Simulation summary

We ran PBEsol on CaAuSb (P63mc) and found that its density of states within about 0.2 eV of the Fermi level is 0.065 states/eV per atom.
We ran PBEsol on PtPd5(010) (C2/m) (d_slab = 8.2 Å) and found that its density of states within about 0.2 eV of the Fermi level is 2.223 states/eV per atom.
We ran optB86b-vdW on PdCuSn(001) (I4/mmm) (d_slab = 20.3 Å) (remark: doubtful) and found that its density of states within about 0.2 eV of the Fermi level is 0.443 states/eV per atom.
When a (100) film of PtZn3 (about 8 Å thick, with Ni for the outermost Pt) is calculated with HISS (remark: doubtful), the density of states within about 0.2 eV of the Fermi level is 0.247 states/eV per atom.
When CrPd4Au4(110) (I4/mmm) (d_slab = 11.9 Å) is calculated with AM05 (remark: not the ground state), the density of states within about 0.2 eV of the Fermi level is 0.799 states/eV per atom, the spin polarisation near the Fermi level is 50.52 % and the largest spin moment on one atom is 3.176 μB.
When LaZnSi(100) (I-4m2) (d_slab = 6.3 Å) is calculated with r²SCAN+SOC, the density of states within about 0.2 eV of the Fermi level is 0.792 states/eV per atom.
When a (0001)-cut slab of Cu3Si (thickness ≈ 8 Å, Au substituted for the outermost Cu) is calculated with rVV10, the density of states within about 0.2 eV of the Fermi level is 0.335 states/eV per atom.
We ran HSE06 on Pd8Cu(110) (I4/mmm) (d_slab = 11.5 Å) and found that its density of states within about 0.2 eV of the Fermi level is 0.806 states/eV per atom.